First-principles data

Ni interstitial in a-Si$_{4}$O$_{5}$N$_{2}$, Fermi energy at midgap / DFT (r2SCAN) (remark: not checked against measurements; a learned potential made the glass) / ground-state charge state: 0.00 e
gas-phase dissociative electron attachment e⁻ + Te(NEt2)(OH) → Te(NEt2) + OH⁻ / PBE0-D3(BJ)//ωB97X-D3(BJ) (remark: not checked against measurements) / thermodynamic threshold energy at 0 K: 1.03 eV
aqueous reaction H3PO4 + Si(OH)3(OSc(OH)2(H2O)) → Sc(OH)2(OP(O)(OH)2)(H2O) + Si(OH)4, 1 M undissociated species in pure water, implicit solvent only / DLPNO-CCSD(T)/CBS//B3LYP-D4 plus ωB97M-V/SMD solvation (remark: checked against only a few measurements) / free energy of reaction ΔG$_{r}$ (T = 25 °C): -39.7 kJ mol⁻¹
R3m InGaZnO$_{4}$ with La substituted for 6.25% of the Zn atoms (7.7×10²⁰ cm⁻³), non-SOC calculation, crystal with distinct Ga and Zn layers, ordered array of charge-neutral dopants, undoped lattice constants from r2SCAN / LAK on r2SCAN geometries (remark: not checked against measurements) / n/N$_{D}$: 1
otherwise H-covered diamond(001)-2×1, reaction C2H4(g) → C2H4* (addition to dangling bonds; one C atom bonds to each site) at the two atoms of one dimer (bare C and bare C), slab model with a 1.01 nm² lateral cell / rev-vdW-DF2//r2SCAN+rVV10 (remark: r2SCAN+rVV10 missed its lab check on barriers) / barrier height referenced to the adsorbed state: 1.57 eV / transition state energy with respect to the isolated reactants: 1.38 eV / activation energy of the reverse reaction: 4.38 eV / overall activation energy, largest rise from any state to a later one: 1.57 eV
uncovered (0001) face of ruthenium, C atom (bonded to 3 H and C, and to Ru of the surface) of intact adsorbed W(NtBu)2(NMe2)2, adsorbate coverage of 0.63 per nm² / RPBE ΔSCF on r2SCAN+rVV10 geometries (remark: not checked against measurements; partly dissociated, with a bond stretched by over 18%; at best metastable, as a reacted form is lower) / core-level C 1s binding-energy shift (relative to C bonded to 3 H and C in gaseous W(NtBu)2(NMe2)2, after adding the adsorbate-free surface's work function): -0.61 eV
indium gallium oxide (amorphous, 1 In per 1 Ga), O atom (bonded to 3 In; 3.24 Å from the defect) at an O vacancy (charge 0; the missing O was bonded to 3 In and 1 Ga; nearest metals In at 1.6 Å, In at 2.0 Å, Ga at 2.4 Å, In at 2.4 Å and In at 3.7 Å) / HSE06 on r2SCAN geometries (remark: such values missed their lab check; a learned potential made the glass) / ¹⁷O quadrupole coupling constant (C_Q): 5.48 MHz
AlI$_{3}$ adsorbate on the CoAl(110) slab with mixed Al–Co termination and a pre-existing adlayer of 3.3 CH$_{2}$CHCH$_{2}$ units per nm², slab area 0.91 × 10⁻¹⁴ cm² per cell / r2SCAN+rVV10//rev-vdW-DF2 (remark: the same calculation in rev-vdW-DF2 missed its lab check on clean surfaces; the slab's lower magnetic state isn't used) / binding energy to the surface (negative if bound): -2.52 eV
gaseous Ru(CH3O)2F3 / ωB97M-V//ωB97X-D3(BJ) (remark: a ground state's spin is unsure) / ground-state multiplicity: 2
Cl segregant at the O-terminated Cu(111)/α-Al$_{2}$O$_{3}$(0001) coincidence interface, solute on the most compressed Cu site, one per 0.72 nm², 13:4 cell match, 13.9° rotation, Al$_{2}$O$_{3}$ strain -4.2% and -4.2% / DFT (r2SCAN) (remark: not checked against measurements; an idealized interface, with no sites tried inside the Al2O3; the host has moments that may be an artifact; the solute relaxes over 1 Å off that site) / energy change on moving the solute from a substitutional site in bulk Cu to the segregation site: 0.29 eV
CuI in F$\bar{4}$3m, sheared along [$\bar{1}$$\bar{1}$2] on (111), cell otherwise free to relax / DFT (r2SCAN) / bond distance r_Cu–I (bond with the largest elongation, shear strain 17.5%): 2.641 Å / bond distance r_Cu–I (bond with the largest elongation, shear strain 21%): 2.663 Å / bond distance r_Cu–I (bond with the largest elongation, shear strain 24.5%): 2.694 Å / bond distance r_Cu–I (bond with the largest elongation, shear strain 28%): 2.747 Å / bond distance r_Cu–I (bond with the largest elongation, shear strain 29.8%): 2.788 Å / bond distance r_Cu–I (bond with the largest elongation, shear strain 31.5%): 2.853 Å
gaseous Ge(SH)2, name: bis(sulfanyl)germanium / binary-encounter-Bethe (BEB) theory on G0W0 levels//ωB97X-D3(BJ) (remark: not checked against measurements) / electron-impact ionisation rate coefficient for Maxwellian electrons at kT = 2 eV: 6.1e-16 m³/s / electron-impact ionisation rate coefficient for Maxwellian electrons at kT = 3 eV: 4.4e-15 m³/s / electron-impact ionisation rate coefficient for Maxwellian electrons at kT = 5 eV: 2.5e-14 m³/s / electron-impact ionisation rate coefficient for Maxwellian electrons at kT = 10 eV: 1.1e-13 m³/s
intermediate of the gas-phase ligand exchange VOCl3 + Al(N(CH3)2)3 → VO(N(CH3)2)Cl2 + Al(N(CH3)2)2Cl, singlet state, old and new bonds both present / r2SCAN-D4//ωB97X-D3(BJ) (remark: not checked against measurements) / enthalpy change from the free reactants at 298 K: -126.6 kJ mol⁻¹
GeH$_{4}$ adsorption on GaN(0001) covered by NH$_{2}$ on 0.75 and NH$_{3}$ on 0.25 of the top Ga atoms, adsorbed as the whole molecule, 0.95 per square nanometre / r2SCAN+rVV10 (remark: the slab has an unscreened polarization field) / deformation energy of the substrate: 0.00 eV / E$_{def}$(adsorbate): 0.00 eV / interaction energy between the deformed adsorbate and the deformed surface: -0.22 eV / dispersion component of the adsorption energy from the nonlocal correlation functional: -0.14 eV / zero-point vibrational energy difference upon adsorption: 0.03 eV / highest harmonic wavenumber of the adsorbate: 2167 cm^-1
O interstitial defect in the vicinity of the orthorhombic Hf$_{0.5}$Zr$_{0.5}$O$_{2}$(100)/a-SiO$_{2}$ interface, 0.1 Å into the orthorhombic Hf0.5Zr0.5O2 from interface 1, bonded to 2 Hf + 1 Zr at charge +1, bonded to 1 Hf + 1 Si + 1 Zr at charge -2 / hybrid DFT (HSE06) (remark: one site in one model; the defect moves or rebonds away from this site; this method missed its lab check) / a$_{iso}$ (17O, atom with the most spin, q = -1): -43.3 MHz
amorphous Ga-Zn oxide (Ga:Zn = 1:2), O atom (bonded to 1 Ga and 3 Zn; 3.38 Å from the defect) at an O vacancy (charge 0; the missing O was bonded to 3 Ga; nearest metals Ga at 1.4 Å, Ga at 1.7 Å, Ga at 2.4 Å, Zn at 3.4 Å and Zn at 3.7 Å) / LAK on r2SCAN geometries (remark: such values missed their lab check; a learned potential made the glass; includes a lasting rearrangement of the glass; the sign means little, as η is near 1) / ¹⁷O quadrupole coupling constant (C_Q): 3.20 MHz